When IrPdSn4 (P4/mmm) is calculated with r²SCAN, the mean Bader charge (Ir) is -1.32 e, the mean Bader charge (Pd) is -0.90 e and the mean Bader charge (Sn) is 0.55 e.

When In3(BF4)F2 (Cmcm, No. 63) is calculated with r2SCAN+rVV10, the mean Bader charge (In) is 0.89 e, the mean Bader charge (B) is 2.52 e and the mean Bader charge (F) is -0.86 e.

We ran r²SCAN on Pd8In2Sb (C2/m) and found that its mean Bader charge (Pd) is -0.27 e, its mean Bader charge (In) is 0.77 e and its mean Bader charge (Sb) is 0.63 e.

When potassium tetrabromoindate (Pnna, No. 52) is calculated with r2SCAN+rVV10, the bulk over shear modulus is 2.27, the longitudinal sound speed is 2.40 km/s, the transverse sound speed is 1.27 km/s, the mean sound speed is 1.41 km/s, the Debye temperature is 129 K and the minimum lattice thermal conductivity is 0.26 W/(m K).

When PdSbO4 (P2/c, No. 13) is calculated with r²SCAN, the electron mass (along [101]) is 0.95 m_e, the electron mass (at 6° from [10−1]) is 5.2 m_e and the electron mass (along b) is 7.7 m_e.

We ran r2SCAN+rVV10 on C26H18I2N2Pd (P-1, No. 2) and found that its electrons per atom (filled shells, C 2p) is 2.8, its band centre from the valence band top (filled shells, C 2p) is -5.12 eV, its electrons per atom (filled shells, I 5p) is 5.4 and its band centre from the valence band top (filled shells, I 5p) is -0.95 eV.

We ran r²SCAN on Hf4NiIr (I422, No. 97) and found that its plasma frequency is 2.63 eV, its rms Fermi velocity is 1.95 ×10⁵ m/s, its resistivity times mean free path is 16.2 ×10⁻¹⁶ Ω m², its lowest plasma frequency is 2.52 eV, its highest plasma frequency is 2.84 eV and its resistivity times mean free path along best axis is 16.2 ×10⁻¹⁶ Ω m².

We ran r2SCAN+U on gadolinium iron garnet (Gd3Fe5O12) and found that its formation energy is -2.54 eV/atom.

We ran r²SCAN on Sn2AsP (Amm2) and found that its mean Bader basin volume (Sn) is 21.9 Å³, its mean Bader basin volume (As) is 25.8 Å³ and its mean Bader basin volume (P) is 25.1 Å³.

We ran r²SCAN on KH2PO4 (P-1) and found that its mean Bader basin volume (K) is 19.8 Å³, its mean Bader basin volume (H) is 1.2 Å³, its mean Bader basin volume (P) is 2.9 Å³ and its mean Bader basin volume (O) is 17.8 Å³.

We ran r²SCAN on Dy3Ni6Si2 (Im-3m) and found that its bulk modulus is 130 GPa.

When Sr2AgMoO6 (P21/c, No. 14) is calculated with r²SCAN (remark: elastically unstable), the elastic constant (C44) is 60.4 GPa, the elastic constant (C55) is 52.6 GPa, the elastic constant (C66) is -65.8 GPa, the elastic constant (C15) is 4.0 GPa, the elastic constant (C25) is -8.5 GPa and the elastic constant (C35) is 16.4 GPa.

We ran r2SCAN+rVV10 on Tl12PoS5 (C2/m, No. 12) and found that its nearest neighbours (Tl–S) is 2.90 Å and its nearest neighbours (Tl–Po) is 3.23 Å.

When SrAg5Se4 (Immm, No. 71) is calculated with r²SCAN, the colour CIELAB (L*) is 53, the colour CIELAB (a*) is -4, the colour CIELAB (b*) is -3 and the colour CIELAB (C*) is 5.

When Rb2MnZr3S8 (R3m, No. 160) is calculated with r2SCAN+rVV10, the electron density of states mass is 2.4 m_e, the effective density of conduction states at 300 K is 9.3e+19 per cm³, the distance to the next conduction band of its spin is 0.01 eV, the hole mass is 2.4 m_e, the hole density of states mass is 4.9 m_e and the effective density of valence states at 300 K is 2.8e+20 per cm³.

We ran r2SCAN+rVV10 on UTe2Cl2 (C2/m, No. 12) and found that its largest spin moment within a sphere is 2.13 μB.